{"compound": "N dangling bond back-bonded to two Si with H added, near the interface of Si₃N₄ with the polar faces of GaN", "system": "3.3 Å into the amorphous Si3N4 from interface 1, the Ga face, (0001), of GaN against Si3N4", "method": "HISS", "remark": "one site in one model; the defect moves or rebonds away from this site; a lower structure may be missing; not checked against measurements", "hydrogen binding energy referenced to the isolated atom (Fermi energy at the center of the GaN bandgap, positive if favorable) [eV]": 3.88, "E_b vs. free H atom (E_F = E_c of GaN, > 0 if bound) [eV]": 1.85}
{"compound": "an O vacancy with added H near the interface of Si4O5N2 on Si(001)", "system": "0.6 Å into the Si from interface 2", "method": "HISS", "remark": "one site in one model; a nearby site is lower; a lower state of another sort isn't counted; not checked against measurements", "E_b(H) at constant q = 0 (vs. free H atom, E_b > 0 means bound) [eV]": 1.83, "binding energy relative to an isolated H atom with the Fermi level at the Si valence band maximum (positive = bound) [eV]": 2.55, "H binding energy with respect to the isolated atom, Fermi energy at the centre of the Si band gap (positive if binding is favourable) [eV]": 1.85, "binding energy E_b with respect to a free H atom (E_F at the Si CBM, E_b > 0 if bound) [eV]": 1.88}
{"compound": "N vacancy with added H near the Al₂O₃/GaN(0001) interface", "system": "4.1 Å into the GaN from interface 1, the Ga face, (0001), of GaN against Al2O3", "method": "HSE06", "remark": "one site in one model; the passivant doesn't stay bonded at the defect; its depth differs with its charge; not checked against measurements", "E_b(H) at constant q = +3 (vs. free H atom, E_b > 0 means bound) [eV]": 1.87}
{"compound": "B on Si's site with added H near the interface of pseudomorphic Si0.75Ge0.25 on Si(001)", "system": "3.4 Å into the Si from interface 1", "method": "HSE06", "remark": "one site in one model; not checked against measurements", "energy gain upon attaching an isolated hydrogen atom with the electron chemical potential at the VBM of Si₀.₇₅Ge₀.₂₅ [eV]": 2.01, "hydrogen binding energy referenced to the isolated atom (Fermi energy at the center of the Si₀.₇₅Ge₀.₂₅ bandgap, positive if favorable) [eV]": 1.55, "E_b vs. free H atom (E_F = E_c of Si₀.₇₅Ge₀.₂₅, > 0 if bound) [eV]": 1.10}